formula  system  theory  remark  result
a single Rh adatom on Al(100)  -  r²SCAN+rVV10  -  distance to the nearest Al atom (at the easiest hop's saddle) 2.39 Å; height above the clean surface's outermost atom (at the easiest hop's saddle) -0.36 Å; magnitude of its Hirshfeld spin moment (at the easiest hop's saddle) 0.00 μB
wet-etch step in which HF in water breaks the Si-Cl bond of SiH₃-Cl  3 added explicit waters, c(etchant) = 1 mol/L, along the associative path  B3LYP-D4/C-PCM  this method missed its lab check  Gibbs energy rise at 25 °C (between the two points that set ωB97M-V's barrier) 30.3 kJ/mol
gas-phase ligand-exchange reaction WH₃(O)Cl + SiH₄ → WH₄(O) + SiH₃Cl  -  ωB97M-V//ωB97X-D3(BJ)  not checked against measurements; the saddle lies below the separated products  activation enthalpy at 298 K (from separated reactants, singlet path) 69.9 kJ/mol
theta-Al₂O₃  Mg-F pair (Mg_Al–F_O), charge +1, spin 1/2, on the O site with 3 Al at a mean 1.83 Å and the Al site with 6 O at a mean 1.93 Å, about C1 symmetry, nucleus: F with 2 Al at 1.78 to 2.09 Å and 1 Mg at 2.13 Å, part of the defect, 3.11 Å from the atom with the most spin  PBEsol on HSE06 geometries  HSE06, which gave the structure, may spread the hole too far; in a test radical the isotropic part was over 25% off the all-electron value  isotropic ¹⁹F hyperfine coupling a -2.81 MHz; axial ¹⁹F hyperfine coupling b (A∥ = a + 2b) 0.83 MHz
amorphous Ga-Zn oxide (Ga:Zn = 1:2)  Zn atom (bonded to 4 O; 3.50 Å from the defect) at interstitial H (charge -1; as a hydroxyl; nearest metals Ga at 2.4 Å, Ga at 2.5 Å, Zn at 2.8 Å, Ga at 2.8 Å and Zn at 3.3 Å)  HSE06 on r²SCAN geometries  such values missed their lab check; a learned potential made the glass; it may ionize in a larger cell; metals trap two of the electrons, and in HSE06 such forms are almost never as stable as charge +1; includes a lasting rearrangement of the glass  quadrupole coupling C_Q of ⁶⁷Zn 38.1 MHz
dissociation of adsorbed SiH₂I₂ into adsorbed SiHI₂ and H on the I-covered, Si-terminated NbSi₂(101̄2) surface (5.2 I nm⁻²)  A = 1.53 nm²  optB88-vdW//rev-vdW-DF2  not checked against measurements; the surface itself rearranges  reaction energy (each species adsorbed separately) -0.16 eV
gas-phase conversion of the N,N'-dimethylacetamidinate complex Ir(Me-amd)(CO)₂ to IrH(Me-amd)(CH₃O)(CO)₂ by oxidative addition of CH₃OH  Me-amd: N,N'-dimethylacetamidinate  transition-state theory with Eckart tunneling on PBE0-D3(BJ)//ωB97X-D3(BJ)  the same calculation in ωB97M-V missed its lab check on rates; may be far slower at low pressure  log10 of the rate constant in cm³ molecule⁻¹ s⁻¹ (100 °C, high-pressure limit) -35.5; log10 of the rate constant in cm³ molecule⁻¹ s⁻¹ (200 °C, high-pressure limit) -31.2; log10 of the rate constant in cm³ molecule⁻¹ s⁻¹ (300 °C, high-pressure limit) -28.3; log10 of the rate constant in cm³ molecule⁻¹ s⁻¹ (400 °C, high-pressure limit) -26.2
isolated Ir adatom on fully H-terminated diamond(111), one H per top C atom  -  rev-vdW-DF2  the same calculation in r2SCAN+rVV10 missed its lab check on barriers; it has partly or wholly broken a bond of the surface  hopping diffusion barrier in the easiest direction 1.132 eV
free-standing Hf₀.₅Zr₀.₅O₂ slab (parent phase: polar orthorhombic Pca21, orientation: (111), cation layers: 10)  polar c axis, layer-by-layer Hf/Zr ordering, no adsorbates  r²SCAN+rVV10  not checked against measurements  polar displacement in the film's middle as a share of the bulk's (along the bulk's direction) 76 %; polar displacement of the cations relative to the anions in the film's middle (in-plane magnitude) 0.224 Å; polar displacement of the cations relative to the anions in the film's middle (toward the positive face) 0.059 Å
t-phase Hf₀.₂₅Zr₀.₇₅O₂ (P42/nmc) with 6.25% Al (cation-site basis) and 1.56% compensating O vacancies (O-site basis)  zero external stress, random alloy modelled by one Zr₂₃Hf₇Al₂O₆₃ SQS  DFT (r2SCAN)  the same calculation in r2SCAN+rVV10 missed its lab check  energy relative to the polar Pca21 phase 7.9 meV per formula unit
reaction of MoOF₄ with H₂O₂ to form MoO(OOH)F₃ and HF in the gas phase  -  ωB97M-V//ωB97X-D3(BJ)  this method missed its lab check on transition metals' reaction enthalpies  reaction enthalpy at 298 K 7.8 kJ/mol; Gibbs energy of reaction at 100 °C and 1 bar 12.8 kJ/mol; Gibbs energy of reaction at 200 °C and 1 bar 13.8 kJ/mol; Gibbs energy of reaction at 300 °C and 1 bar 14.7 kJ/mol; Gibbs energy of reaction at 400 °C and 1 bar 15.5 kJ/mol
OH-terminated amorphous SiO₂ (4.1 OH nm⁻²)  loss peak (mostly the scissor of CH2 bonded to two C) in the infrared difference spectrum (after less before, reacting groups only, field normal to the surface, 20 cm-1 line width) of the step O-H* + O-Ru(EtCp)* → (O)2Ru* + EtCpH (earlier: Ru(EtCp)(dmpd) binds at O-H and loses dmpd as Hdmpd; dmpd = 2,4-dimethylpentadienyl), simulation cell of 1.5 nm²  r²SCAN+rVV10  not checked against measurements; one small patch, and a learned potential made the glass; the product may have lower forms  infrared intensity lost (per cell, as that of one line of the same height) 2.1 km/mol